Calculated properties

crystal; symmetry; method; result
MgNiPdSn; F-43m; DFT (r2SCAN); "distance between the nearest magnesium and palladium atoms 2.73 angstrom; distance between the nearest nickel and tin atoms 2.73 angstrom"
Pd4MoV; Pmmm; DFT (r2SCAN); "Pd–Pd nearest-neighbor distance 2.69 angstrom; distance between the nearest vanadium and palladium atoms 2.73 angstrom; distance between the nearest molybdenum and palladium atoms 2.74 angstrom"
Sr5Sn4; C2/m; DFT (r2SCAN); "Sn–Sn nearest-neighbor distance 2.95 angstrom; distance between the nearest strontium and tin atoms 3.35 angstrom"
Bi2LaLi3; P-3m1; DFT (r2SCAN); "distance between the nearest lithium and bismuth atoms 2.84 angstrom; Li–Li nearest-neighbor distance 2.94 angstrom; distance between the nearest lanthanum and bismuth atoms 3.36 angstrom"
CrU3Sb5; P63/mcm; DFT (r2SCAN); "distance between the nearest chromium and antimony atoms 2.84 angstrom; Sb–Sb nearest-neighbor distance 3.10 angstrom; distance between the nearest uranium and antimony atoms 3.16 angstrom"
Co4Cu3YO12; Im-3; r2SCAN+U; "distance between the nearest copper and oxygen atoms 1.85 angstrom; distance between the nearest cobalt and oxygen atoms 1.90 angstrom; distance between the nearest yttrium and oxygen atoms 2.49 angstrom"
Tl2GeTeO6; R3; r2SCAN+rVV10; "distance between the nearest germanium and oxygen atoms 1.90 angstrom; distance between the nearest tellurium and oxygen atoms 1.93 angstrom; distance between the nearest thallium and oxygen atoms 2.51 angstrom"
Mg2Au5; C2/c; DFT (r2SCAN); distance between the nearest magnesium and gold atoms 2.78 angstrom
Bi4Ti7; C2/m; DFT (r2SCAN); "distance between the nearest titanium and bismuth atoms 2.79 angstrom; Ti–Ti nearest-neighbor distance 2.79 angstrom"
AlInLa3; Cmcm; DFT (r2SCAN); "distance between the nearest lanthanum and aluminum atoms 3.32 angstrom; distance between the nearest lanthanum and indium atoms 3.33 angstrom"
ReDy2C2; Pnma; DFT (r2SCAN); "distance between the nearest rhenium and carbon atoms 1.91 angstrom; distance between the nearest dysprosium and carbon atoms 2.49 angstrom"
Bi2CaBa2; P-3m1; r2SCAN+rVV10; "distance between the nearest barium and bismuth atoms 3.42 angstrom; distance between the nearest calcium and bismuth atoms 3.63 angstrom"
Pd4CuSe8; R-3m; DFT (r2SCAN); "distance between the nearest palladium and selenium atoms 2.50 angstrom; distance between the nearest copper and selenium atoms 2.59 angstrom"
PoBr; C2/m; r2SCAN+rVV10; distance between the nearest polonium and bromine atoms 2.69 angstrom
MnHfSi2; Pbam; DFT (r2SCAN); "Si–Si nearest-neighbor distance 2.35 angstrom; distance between the nearest manganese and silicon atoms 2.36 angstrom; distance between the nearest hafnium and silicon atoms 2.69 angstrom"
Co2MgAgF8; Amm2; r2SCAN+U; "distance between the nearest cobalt and fluorine atoms 1.98 angstrom; distance between the nearest magnesium and fluorine atoms 1.98 angstrom; distance between the nearest silver and fluorine atoms 2.11 angstrom"
GaCu4Y; Cmmm; DFT (r2SCAN); "Cu–Cu nearest-neighbor distance 2.51 angstrom; distance between the nearest copper and gallium atoms 2.51 angstrom; distance between the nearest yttrium and copper atoms 2.87 angstrom"
InLa4Si3; Pmm2; DFT (r2SCAN); "Si–Si nearest-neighbor distance 2.55 angstrom; distance between the nearest indium and silicon atoms 2.69 angstrom; distance between the nearest lanthanum and silicon atoms 3.20 angstrom; distance between the nearest lanthanum and indium atoms 3.25 angstrom"
EuLi2SiO4; I-42m; DFT (r2SCAN); "distance between the nearest silicon and oxygen atoms 1.64 angstrom; distance between the nearest lithium and oxygen atoms 2.01 angstrom; distance between the nearest europium and oxygen atoms 2.49 angstrom"
Y3La4; I4/mmm; DFT (r2SCAN); "Y–Y nearest-neighbor distance 3.56 angstrom; distance between the nearest lanthanum and yttrium atoms 3.67 angstrom; La–La nearest-neighbor distance 3.73 angstrom"
PaAc2Tl2S6; C2/m; r2SCAN+rVV10; "distance between the nearest protactinium and sulfur atoms 2.75 angstrom; distance between the nearest actinium and sulfur atoms 2.97 angstrom; distance between the nearest thallium and sulfur atoms 3.18 angstrom"
K2MgC2O6; R-3m; DFT (r2SCAN); "distance between the nearest carbon and oxygen atoms 1.29 angstrom; distance between the nearest magnesium and oxygen atoms 2.09 angstrom; distance between the nearest potassium and oxygen atoms 2.73 angstrom"
SnPt6Pd2; P42/mnm; DFT (r2SCAN); "distance between the nearest palladium and tin atoms 2.77 angstrom; Pt–Pt nearest-neighbor distance 2.79 angstrom"
CoLa3Sb; Pm-3m; r2SCAN+rVV10; "distance between the nearest lanthanum and cobalt atoms 2.62 angstrom; distance between the nearest lanthanum and antimony atoms 3.71 angstrom"